PBEsol run on AuKRbAs (110) (space group Ama2, no. 40), 9.7 Å thin film finished: ionization potential = 1.81 eV
BEEF-vdW run on SrTeO4 (010) (space group P2/c, no. 13), 12.1 Å thin film finished: ionization potential = 5.88 eV